Computed values

compound; symmetry; case; method; remark; result
tetragonal Li2MnCoP2; P-4m2; biaxially strained by -0.5% in the (001) plane; GGA-PBEsol; -; "density of states within about 0.2 eV of the Fermi level 0.549 states/eV per atom; energy relative to the unstrained cell 0.465 meV/atom; mean in-plane stress, positive in tension -1.030 GPa"
tetragonal LaAgBiSb; P4/nmm; -; r2SCAN+SOC; -; density of states within about 0.2 eV of the Fermi level 0.191 states/eV per atom
cubic LaFeO3; -; at a pressure of 7.5 GPa; PW91; -; "density of states within about 0.2 eV of the Fermi level 0.501 states/eV per atom; spin polarisation near the Fermi level -65.33 %"
tetragonal Pb2In; I4/mmm; -; GGA-PBE; -; "density of states within about 0.2 eV of the Fermi level 0.534 states/eV per atom; mean Fermi velocity 11.90 10⁵ m/s"
cubic Au8S; F-43m; at a pressure of 6 GPa; r²SCAN; -; density of states within about 0.2 eV of the Fermi level 0.107 states/eV per atom
BaSrHfNbO6; F-43m; -; SCAN; -; density of states within about 0.2 eV of the Fermi level 0.223 states/eV per atom
tetragonal Ba2BiTaO6; P4/mmm; at a pressure of 7.5 GPa; LAK; doubtful; density of states within about 0.2 eV of the Fermi level 0.098 states/eV per atom
L10 NiCu; -; uniaxial strain ∥ [110]: +1%; GGA-PBEsol; doubtful; density of states within about 0.2 eV of the Fermi level 1.153 states/eV per atom